Computed values

Compound; Method; Remark; Migration energy of the P–vacancy pair on Ru sites along [1-100] [eV]; Migration energy of the P–vacancy pair on Ru sites along [11-2-3] [eV]; Barrier to phosphorus migration by an interstitial or interstitialcy mechanism along [1-100] [eV]; Barrier to phosphorus migration by an interstitial or interstitialcy mechanism along [11-2-3] [eV]
P diffusion along the (11-22)[1-100] symmetric tilt grain boundary in hcp Ru; RPBE; the same calculation in r2SCAN missed its lab check; 1.79; 1.57; 2.69; 2.16